- interface between Yb3Ge5 and Si (111): r2SCAN interfacial energy per unit area (γ_int) 0.123 J m⁻²
- hexagonal RuW6C7 (P-6): r2SCAN ΔHf -0.1 eV atom⁻¹
- Ni3Sn-type InNi3: PBEsol bulk modulus B 175 GPa
- InAs/In0.3125Al0.6875As0.5Sb0.5 heterojunction, (001) orientation, at the in-plane lattice constant of InP: HSE06+SOC Ec(second layer) - Ec(first layer) 1.18 eV, Ev(first layer) - Ev(second layer) -0.109 eV, theoretical band gap Eg of the first layer 0.319 eV, theoretical band gap Eg of the second layer 1.39 eV
- interface between TiC and BAs (110): r2SCAN interfacial energy per unit area (γ_int) 0.955 J m⁻²
- Fm-3m CaS(100) on Pa-3 SrN2O6(100): r2SCAN+rVV10 work of interfacial separation 0.285 J m⁻², shortest nearest-neighbor distance across the interface 2.47 Å, dipole potential step across the interface 0.0249 eV
- TaC (100) (Fm-3m) with a BaPd (010) (Cmcm) overlayer: r2SCAN+rVV10 work of interfacial separation 0.914 J m⁻², shortest nearest-neighbor distance across the interface 3.03 Å, work function difference (film minus the substrate) -1.40 eV
- GaN/Al0.75Ga0.25N on Al0.5Ga0.5N(10−10): HSE06+SOC Ec(second layer) - Ec(first layer) 0.808 eV, theoretical band gap Eg of the first layer 3.38 eV, theoretical band gap Eg of the second layer 4.86 eV
- Im-3m W(110) on Pmc21 AlGaN2(110) [wurtzite (10-10)], fit 3: r2SCAN+rVV10 shortest nearest-neighbor distance across the interface 2.06 Å, dipole potential step across the interface 0.864 eV
- PbTe (110) (Fm-3m) with a V2O5 (001) (P21/m) overlayer: r2SCAN+rVV10 work of interfacial separation 0.532 J m⁻², shortest nearest-neighbor distance across the interface 2.37 Å, dipole potential step across the interface 2.27 eV
- Ca3Ir/a-HfO2: r2SCAN (remark: a learned potential made the glass) vacuum work function of the electrode cleaved from the insulator 2.83 eV
- LiCl (100) (Fm-3m)/LiF (100) (Fm-3m) interface: r2SCAN+rVV10 with HSE06 band edges Ev(film) - Ev(substrate) 2.41 eV, Ec(film) - Ec(substrate) -1.55 eV
- Si0.03125Ge0.96875/Si0.875Ge0.125 on Si0.375Ge0.625(001): HSE06+SOC Ec(second layer) - Ec(first layer) -0.607 eV, Ev(first layer) - Ev(second layer) 0.628 eV, theoretical band gap Eg of the first layer 0.729 eV, theoretical band gap Eg of the second layer 0.750 eV
- GaSe monolayer/Sb (01-12): r2SCAN+rVV10 unrelaxed work of adhesion 0.278 J m⁻², equilibrium interlayer distance deq 3.65 Å, contact work function 4.20 eV, sheet-induced vacuum level shift -0.115 eV
- TiO2 (101) (P42/mnm)/ZnF2 (101) (P42/mnm) interface, fit 2: r2SCAN+rVV10 with HSE06 band edges Ev(film) - Ev(substrate) 1.87 eV, Ec(film) - Ec(substrate) -0.912 eV
- W2B (101) (I4/mcm) with an Ir (100) (Fm-3m) overlayer, fit 3: r2SCAN+rVV10 work of interfacial separation 6.54 J m⁻², shortest nearest-neighbor distance across the interface 2.15 Å, work function difference (film minus the substrate) 1.29 eV